First-principles data

r²SCAN predicts that AlF3 (space group Im-3) has a root-mean-square displacement of Al along one axis at 298 K of 0.062 Å and a root-mean-square displacement of F along one axis at 298 K of 0.090 Å. r²SCAN predicts that Zn2SeO3F2 (space group #62) has a root-mean-square displacement of Zn along one axis at 298 K of 0.085 Å, a root-mean-square displacement of Se along one axis at 298 K of 0.077 Å, a root-mean-square displacement of O along one axis at 298 K of 0.096 Å and a root-mean-square displacement of F along one axis at 298 K of 0.102 Å.